Computed values

Calculations on the (101) AlAuS2 surface (space group #84) (4.2 Å film) with WC yield an ionization potential of 5.42 eV.

With HSE06+D3, we obtain for a sheet of tetragonal BiOBr (space group P4/nmm) (1 layer) an ionization potential of 7.96 eV. In experiments on BiOBr (P4/nmm), the ionisation energy is 5.94 eV (as-prepared powder, UPS).

With HSE06, we obtain for the (11-20) CdPb3Te4 surface (space group #166) (6.7 Å film) an ionization potential of 5.04 eV.

Calculations on a (110) thin film of MgSbSe2Br (about 11 Å thick (on the ordered crystal's own axes)) with r2SCAN yield an ionization potential of 6.03 eV.

Calculations on the (110) In2Ag2GeO6 surface (space group #12) (9.4 Å film) with r2SCAN yield an ionization potential of 5.00 eV.

With r2SCAN, we obtain for the (10-10) CoKCl3 surface (space group #194) (11.8 Å film) an ionization potential of 5.45 eV.

With PBEsol, we obtain for the (100) surface of BaCaCdPAs (space group Cmc21) (8.7 Å film) an ionization potential of 3.77 eV.

With r2SCAN, we obtain for the (11-20) Sn3SeTe2 surface (space group #164) (4.4 Å film) an ionization potential of 4.88 eV.

With PBEsol, we obtain for a neutral missing Cl atom in a sheet of AlCoCl6 (32-atom cell) (remark: doubtful) an ionization potential of 5.59 eV.

With vdW-DF3-opt2, we obtain for the (100) Sc4GeO8 surface (space group #12) (5.0 Å film) an ionization potential of 6.43 eV.

Calculations on a two-dimensional crystal of SnZrHfS6 with PBEsol yield an ionization potential of 6.56 eV.

With r2SCAN, we obtain for the (010) surface of CuGa2AsSe2 (space group Cmc21) (10.3 Å film) an ionization potential of 5.01 eV.

Calculations on the (11-20) Zn2HgSe2Te surface (space group #156) (6.3 Å film) with PBEsol yield an ionization potential of 5.43 eV.

Calculations on the (110) surface of La2OSe2 (space group Cmc21) (16.1 Å film) with r2SCAN yield an ionization potential of 5.12 eV.

With HSE06, we obtain for the (110) NH4At surface (space group #215) (9.2 Å film) an ionization potential of 5.38 eV.

With r2SCAN, we obtain for the (010) CdPb3SSe3 surface (space group #8) (8.4 Å film) an ionization potential of 4.95 eV.